cubic Nb₆SnIr [Pm-3, #200] by GGA-PBEsol => ΔE_f -0.3 eV/atom